Calculated properties

Q: What does harmonic transition-state theory on RPBE//rev-vdW-DF2 give for SiFCH3(a) → SiCH3(a) + F(a) on the Ru(0001) facet?
A: The log10 of the forward rate coefficient in s⁻¹ at 200 °C is 3.5, the log10 of the forward rate coefficient in s⁻¹ at 300 °C is 5.1, the log10 of the forward rate coefficient in s⁻¹ at 400 °C is 6.2 and the log₁₀(k_−1/s⁻¹), reverse step, per site with θ = 1 for each reacting adsorbate, T = 300 °C is 9.8.

Q: What does harmonic transition-state theory on r²SCAN+rVV10//rev-vdW-DF2 give for the reaction CCCC* → CCC* + C* on Mo(321) (remark: the same calculation in rev-vdW-DF2 missed its lab check on barriers; the saddle has no imaginary mode on a rigid slab)?
A: The log10 of the forward rate coefficient in s⁻¹ at 200 °C is 1.6, the log10 of the forward rate coefficient in s⁻¹ at 300 °C is 3.5, the log10 of the forward rate coefficient in s⁻¹ at 400 °C is 4.9 and the log₁₀(k_−1/s⁻¹), reverse step, per site with θ = 1 for each reacting adsorbate, T = 300 °C is 1.0.

Task: estimate the harmonic transition-state theory on optB88-vdW//rev-vdW-DF2 result for the reaction IrF* → Ir* + F* on Ir(111) precovered with 3.9 CO per nm² (1.03 nm² surface supercell) (remark: the same calculation in rev-vdW-DF2 missed its lab check on clean surfaces' barriers).
Answer: log10 of the forward rate coefficient in s⁻¹ at 200 °C -1.3, log10 of the forward rate coefficient in s⁻¹ at 300 °C 1.2 and log10 of the forward rate coefficient in s⁻¹ at 400 °C 3.0

Task: estimate the harmonic transition-state theory on optB88-vdW//rev-vdW-DF2 result for RhH(PF<sub>3</sub>)<sub>4</sub>(ads) → RhH(PF<sub>3</sub>)<sub>3</sub>(ads) + PF<sub>3</sub>(ads) on Rh(111) (remark: the same calculation in rev-vdW-DF2 missed its lab check on barriers; an adsorbed state has a lower form, perhaps behind a barrier; no saddle was found on the path).
Answer: log10 of the forward rate coefficient in s⁻¹ at 200 °C 13.0, log10 of the forward rate coefficient in s⁻¹ at 300 °C 13.1 and log10 of the forward rate coefficient in s⁻¹ at 400 °C 13.1

Q: What does harmonic transition-state theory on RPBE//rev-vdW-DF2 give for the reaction W((CH3)3CN)2(N(CH3)2)2* → W((CH3)3CN)2(CH3NCH2)(N(CH3)2)* + H* on W(110)?
A: The log10 of the forward rate coefficient in s⁻¹ at 200 °C is 4.7, the log10 of the forward rate coefficient in s⁻¹ at 300 °C is 6.1, the log10 of the forward rate coefficient in s⁻¹ at 400 °C is 7.1, the log₁₀(k_−1/s⁻¹), reverse step, per site with θ = 1 for each reacting adsorbate, T = 300 °C is -4.4 and the common logarithm of the reaction probability per molecule striking the surface from the gas at 300 °C is -11.9.

Q: What does harmonic transition-state theory on optB88-vdW//rev-vdW-DF2 give for the reaction Ti(N(CH3)2)4* → Ti(CH3NCH2)(N(CH3)2)3* + H* on Si-terminated C54-TiSi2(111) precovered with 17.6 Ti per nm² (1.82 nm² surface supercell) (remark: the same calculation in rev-vdW-DF2 missed its lab check on clean surfaces' barriers; the program warned about an electronic state; the barrier may be too high, as the path starts above the reactants' lowest state; may be too fast, as any rise to the separated fragments isn't counted)?
A: The log10 of the forward rate coefficient in s⁻¹ at 200 °C is 7.7, the log10 of the forward rate coefficient in s⁻¹ at 300 °C is 8.4 and the log10 of the forward rate coefficient in s⁻¹ at 400 °C is 9.0.

Q: What does harmonic transition-state theory on rev-vdW-DF2 give for the reaction Ti(N(CH3)2)3(NH2)(Cp)* + H* → Ti(N(CH3)2)2(NH2)(Cp)* + HN(CH3)2* on N/Ti-terminated TiN(100) (remark: this method missed its lab check on barriers; the saddle is only one stage's, and another may be higher; DFT didn't follow the whole path)?
A: The log₁₀(k<sub>1</sub>/s⁻¹), forward step, per site with θ = 1 for each adsorbed reactant, T = 200 °C is 3.9, the log₁₀(k<sub>1</sub>/s⁻¹), forward step, per site with θ = 1 for each adsorbed reactant, T = 300 °C is 5.5, the log₁₀(k<sub>1</sub>/s⁻¹), forward step, per site with θ = 1 for each adsorbed reactant, T = 400 °C is 6.6 and the log₁₀(k_−1/s⁻¹), reverse step, per site with θ = 1 for each reacting adsorbate, T = 300 °C is -10.8.

Task: estimate the harmonic transition-state theory on r²SCAN+rVV10//rev-vdW-DF2 result for the dissociation of SiH<sub>2</sub>Br<sub>2</sub>* into SiH<sub>2</sub>Br* and Br* on Si-terminated hexagonal MoSi<sub>2</sub>(10-11) (remark: the same calculation in rev-vdW-DF2 missed its lab check on barriers; the saddle is mainly another motion than the bond's breaking; further bonds break past the saddle).
Answer: log10 of the forward rate coefficient in s⁻¹ at 200 °C 9.4, log10 of the forward rate coefficient in s⁻¹ at 300 °C 9.8, log10 of the forward rate coefficient in s⁻¹ at 400 °C 10.1 and common logarithm of the reaction probability per molecule striking the surface from the gas at 300 °C -2.6